First-principles data

Formula & Space group & Functional & Remark & Result \\
\hline
ZrB$_{12}$(100) [Fm-3m] deposited on Sr$_{2}$Si(001) [Pnma] & - & r2SCAN+rVV10 with HSE06 band edges & this method failed a lab check: a barrier's change between two metals on one substrate & n-type Schottky barrier height 0.0713 eV; p-type Schottky barrier height 0.721 eV \\
triclinic Bi$_{4}$O$_{11}$Ta$_{2}$ & #2 & DFT (r2SCAN) & - & net spin moment 0.0 μ_B/atom \\
P21/m ZrSe3(101) on P63/m Si3N4(10-10) & - & r2SCAN+rVV10 with HSE06 band edges & - & valence band offset of the film with respect to the substrate 1.15 eV; conduction band offset of the film with respect to the substrate -3.69 eV \\
β-gallia-structured Al$_{2}$O$_{3}$(100)–TiN(001) interface & - & r2SCAN+rVV10 & - & interface spacing 2.91 Å \\
AlInP$_{2}$(112) [P-4m2] [zincblende (110)] on a ZrSe$_{2}$(0001) [P-3m1] substrate, fit 2 & - & r2SCAN+rVV10 & - & work of separation W$_{sep}$ 0.233 J m⁻²; shortest interatomic distance across the interface 3.16 Å; interfacial dipole -0.0843 eV \\
La$_{2}$O$_{3}$(0001) [P-3m1]/KErTe$_{2}$(0001) [R-3m] heterojunction & - & r2SCAN+rVV10 with HSE06 band edges & 4f levels left out & valence band offset of the film with respect to the substrate -4.69 eV; conduction band offset of the film with respect to the substrate -1.07 eV \\
1L-MoSSe/1L-PbBi$_{2}$Te$_{4}$ & - & r2SCAN+rVV10 with HSE06 band edges & - & conduction band offset of the top layer with respect to the bottom layer 1.34 eV \\
ScAl$_{3}$(110) [Pm-3m] on a BaSiF$_{6}$(11-20) [R-3m] substrate & - & r2SCAN+rVV10 & this method failed a lab check: work of separation & work of separation W$_{sep}$ 0.415 J m⁻² \\
SrMgGe & P4/nmm & DFT (r2SCAN) & - & net spin moment 0.0 μ_B/atom \\
Ti$_{5}$Si$_{3}$(10-11) [P6$_{3}$/mcm] on a Si$_{3}$N$_{4}$(10-10) [P31c] substrate & - & r2SCAN+rVV10 & this method failed a lab check: work of separation & work of separation W$_{sep}$ 2.96 J m⁻² \\
I4/mmm TiAl3(112) on C2/m Ca3V2O8(201) & - & r2SCAN+rVV10 & this method failed a lab check: work of separation & work of separation W$_{sep}$ 1.35 J m⁻² \\
P63/mmc C(0001) on C2/c SrGa4O7(110) & - & r2SCAN+rVV10 with HSE06 band edges & this method failed a lab check: a barrier's change between two metals on one substrate & n-type Schottky barrier height 1.77 eV; p-type Schottky barrier height 2.61 eV \\
Nb(110) [Im-3m] deposited on BaMg$_{2}$P$_{2}$(10-11) [P-3m1] & - & r2SCAN+rVV10 with HSE06 band edges & this method failed a lab check: a barrier's change between two metals on one substrate & n-type Schottky barrier height 0.101 eV; p-type Schottky barrier height 1.66 eV \\
Sn on top of Ge(110) & - & r2SCAN with HSE06 band edges & - & n-type Schottky barrier height 0.638 eV; p-type Schottky barrier height 0.0150 eV \\
Ag$_{2}$SiS$_{3}$(10-1) [P2$_{1}$/c]/ZrSiO$_{4}$(100) [I4$_{1}$/amd] heterojunction & - & r2SCAN+rVV10 with HSE06 band edges & - & valence band offset of the film with respect to the substrate 3.53 eV; conduction band offset of the film with respect to the substrate -0.456 eV \\
Ba4Cu2Sc2O9 & Fmmm & DFT (r2SCAN) & - & net spin moment 0.0 μ_B/atom \\
K$_{2}$SO$_{4}$(010) [Pnma]/Cu$_{2}$O(110) [Pn-3m] heterojunction & - & r2SCAN+rVV10 with HSE06 band edges & - & valence band offset of the film with respect to the substrate -3.50 eV; conduction band offset of the film with respect to the substrate 2.13 eV \\
cubic C$_{4}$Ta$_{3}$V & #221 & DFT (r2SCAN) & - & formation enthalpy -0.7 eV per atom \\
AgInTe$_{2}$(110) [I-42d] on a CdTe(110) [F-43m] substrate & - & r2SCAN+rVV10 & - & work of separation W$_{sep}$ 0.735 J m⁻²; shortest interatomic distance across the interface 2.76 Å; interfacial dipole 0.0925 eV \\
Pnma Pt3Ge2(001) on Pmn21 Cu3AsS4(010) & - & r2SCAN+rVV10 with HSE06 band edges & this method failed a lab check: a barrier's change between two metals on one substrate & n-type Schottky barrier height 0.461 eV; p-type Schottky barrier height 0.508 eV \\
ZnS(111)A [F-43m] on an YOF(01-12) [R-3m] substrate, fit 3 & - & r2SCAN+rVV10 & - & work of separation W$_{sep}$ 1.08 J m⁻²; shortest interatomic distance across the interface 2.02 Å; interfacial dipole 0.720 eV \\
interface of Ga$_{0.25}$In$_{0.75}$P with Al$_{0.375}$In$_{0.625}$As on a (110) InP substrate & - & HSE06 + SOC & - & conduction band offset of the second layer with respect to the first layer 0.124 eV; valence band offset of the first layer with respect to the second layer -0.224 eV; calculated bandgap of the first layer 1.26 eV; calculated bandgap of the second layer 1.16 eV \\
Fddd TiGe2(111) on P-3m1 Ag2F(10-10) & - & r2SCAN+rVV10 & - & work of separation W$_{sep}$ 1.45 J m⁻²; shortest interatomic distance across the interface 1.91 Å; ΔΦ (film relative to the substrate) -0.517 eV \\
ZnS(100) [F-43m]/CsPbBr$_{3}$(100) [Pm-3m] heterojunction & - & r2SCAN+rVV10 with HSE06 band edges & - & valence band offset of the film with respect to the substrate -0.767 eV; conduction band offset of the film with respect to the substrate 1.61 eV \\
LaNbO$_{4}$(010) [C2/c] on a BaMoO$_{4}$(112) [I4$_{1}$/a] substrate & - & r2SCAN+rVV10 & - & work of separation W$_{sep}$ 0.933 J m⁻²; shortest interatomic distance across the interface 2.53 Å; interfacial dipole 0.201 eV \\
I4/mmm SnF4(001) on P31c Ge3N4(10-10) & - & r2SCAN+rVV10 & - & work of separation W$_{sep}$ 0.441 J m⁻²; shortest interatomic distance across the interface 1.71 Å; interfacial dipole 2.61 eV \\
interface of AlAs with Al$_{0.75}$Ga$_{0.25}$P$_{0.6875}$Sb$_{0.3125}$ on a (001) GaAs substrate & - & HSE06 + SOC & - & conduction band offset of the second layer with respect to the first layer -0.0115 eV; valence band offset of the first layer with respect to the second layer -0.472 eV; calculated bandgap of the first layer 1.97 eV; calculated bandgap of the second layer 1.49 eV \\
Cmcm TiSi2(021) on Pnnm NiSb2(010) & - & r2SCAN+rVV10 & - & work of separation W$_{sep}$ 1.61 J m⁻²; shortest interatomic distance across the interface 2.29 Å; ΔΦ (film relative to the substrate) 0.220 eV \\
Fe$_{3}$Si(111) [Fm-3m] on an InSe(0001) [P6$_{3}$/mmc] substrate & - & r2SCAN+rVV10 & this method failed a lab check: work of separation & work of separation W$_{sep}$ 1.88 J m⁻² \\
P-1 In4Sn3O12(01-1) on P42/mnm MgF2(110) & - & r2SCAN+rVV10 with HSE06 band edges & - & valence band offset of the film with respect to the substrate 2.57 eV; conduction band offset of the film with respect to the substrate -4.28 eV \\
HfTe$_{5}$(010) [Cmcm] on a Bi$_{4}$O$_{7}$(100) [P-1] substrate, fit 2 & - & r2SCAN+rVV10 & - & shortest interatomic distance across the interface 1.89 Å; interfacial dipole -1.38 eV \\
Fm-3m TiN(100) on P-3m1 PdTe2(0001) & - & r2SCAN+rVV10 & - & work of separation W$_{sep}$ 1.02 J m⁻²; shortest interatomic distance across the interface 2.96 Å; ΔΦ (film relative to the substrate) -2.12 eV \\